Computed values

## La5Ir2Sb (space group Fmmm), neutral La vacancy (3-fold site), 32-atom cell
hybrid DFT (HSE06) results
mean density of states in a window of roughly ±0.4 eV centred on EF: 0.725 states/eV per atom

## HfSnS4 (space group C2/c)
HSE06+D3 results
mean atomic volume: 23.3 Å³ per atom

## Bi4Sb2Se3Te6 (space group P3m1), neutral Sb-on-Bi antisite (site 2 of 4), 45-atom cell, from the pure elements
MACE-MPA-0+D3(BJ) (machine-learned potential) results
formation enthalpy: 0.31 eV

## Nb8CN3 (space group P-3m1), P substituting for N (site 2 of 2), 1 in 12
hybrid DFT (HSE06) results
mean density of states in a window of roughly ±0.4 eV centred on EF: 0.349 states/eV per atom

## LuSeO3Cl (space group Pnma), (010) facet, 3.4 Å film
hybrid DFT (HSE06) results
calculated lowest direct bandgap: 6.316 eV

## LaCu3P2 (space group C2/m)
DFT (r2SCAN) results
mean atomic volume: 16.4 Å³ per atom

## SrPt2CuSi2 (space group P-3m1), (10-10) facet, 7.2 Å film
HSEsol results
mean density of states in a window of roughly ±0.2 eV centred on EF: 0.393 states/eV per atom

## Cu4In (space group C2/c), Mg-for-In substitution, 1 in 6
DFT (r2SCAN) results
unit-cell parameter a: 6.647 Å
lattice constant b: 12.45 Å
cell length c: 4.074 Å
average nearest-neighbor distance at the 13-coordinate dopant site: 2.719 Å
volumetric strain based on volume per atom: -0.751 %

## Ta2Pd9Au (space group P4/mmm), neutral Pd-on-Ta antisite, 24-atom cell
vdW-DF-C09 results
mean density of states in a window of roughly ±0.4 eV centred on EF: 0.684 states/eV per atom

## Sr5CaZn6 (space group Cmmm)
PET-MAD-S 1.6 (machine-learned potential) results
mean atomic volume: 28.4 Å³ per atom

## CaMgLaAg (space group P4mm), (110) facet, 5.3 Å film
DFT (r2SCAN) results
E_vac − EF: 2.98 eV

## TaRu2 (space group I4_1/amd)
DFT (r2SCAN) results
formation energy per atom: -0.26 eV atom⁻¹